First-principles data

crystal; symmetry; case; theory; calculated direct band gap [eV]
TiSi3C4; Amm2; -; HSE06; 2.558
GaMoO4F; P4/nmm; pressure: 12 GPa; HSE12s; 5.177
RbGeSbI6; P312; -; TASK; 3.121
KGeSb; P63mc; -; PBEsol; 0.350